DFT results

Formula; Symmetry; System; Theory; VBM depth below vacuum [eV]
(110)-oriented Ca₃BaGe₂ surface; Pmc2₁; t_film = 4.3 Å; r²SCAN; 2.07